Computed values

Within r²SCAN, a neutral Rh monovacancy (next to 2 Co and 10 Rh) in intermetallic Rh7Co2 [P-31m, no. 162] (cell size N_atoms = 27) (remark: not the ground state) is found to have a DOS within ~0.4 eV of EF of 1.227 states/eV per atom, a near-EF spin polarization of -10.57 %, a total spin moment per cell of 25.44 μ_B and a highest spin moment of any atom of 2.288 μ_B.

A neutral La monovacancy in lanthanum rhodium platinum phosphide La2Rh3PtP4 [C222, no. 21] (cell size N_atoms = 30) was studied in r²SCAN, where its average nearest-neighbor outward relaxation at the defect site equals -0.031 Å and its greatest distance moved by any host atom equals 0.270 Å.